Simulation summary

With PBEsol, we obtain for AlIn$_6$Sb$_7$ (R3m, no. 160) a heat of formation of -0.07 eV atom⁻¹. With HSE06, we obtain for InTlK$_4$Cl$_6$ (C2/m, no. 12) (under biaxial strain of +1% in the (010) plane) a computed energy gap of 4.30 eV.